Simulation summary

We ran DFT-r2SCAN on Mg2Pt3Ga2 [R-3m] and found that its volume per atom is 16.4 A^3/atom.

We ran DFT-r2SCAN on C15 Al2Pu and found that its volume per atom is 20.0 A^3/atom.

We ran r²SCAN+U on KLiNp2Br8 [P-1] and found that its volume per atom is 35.7 A^3/atom.

When BiO6SbTi [P312, No. 149] is calculated with DFT-r2SCAN, the volume per atom is 13.1 A^3/atom.